First-principles data

r2SCAN gives Sr$_3$Ni$_2$Ga$_3$ (C2/m) a C$_{44}$ of 23.0 GPa, a C$_{55}$ of 14.6 GPa, a C$_{66}$ of 40.1 GPa, a C$_{15}$ of 1.9 GPa, a C$_{25}$ of -1.1 GPa and a C$_{35}$ of -1.3 GPa.